Calculated properties

evGW@r²SCAN run on Sr3WO6 [C2/m] finished: calculated smallest direct gap = 5.689 eV, median energy of optical transitions = 10.89 eV
SCAN run on Sc5PtAg4 [P4/mmm] (remark: doubtful) finished: DOS within ~0.2 eV of E_F = 0.686 states/eV per atom